Computed values

Calculations on NiWS4 (Ibam, #72) with QSGW yield a QSGW direct band gap of 2.88 eV.

With QSGW, we obtain for Rb4Ti2NH2OF15 (P1, #1) a QSGW direct band gap of 9.77 eV.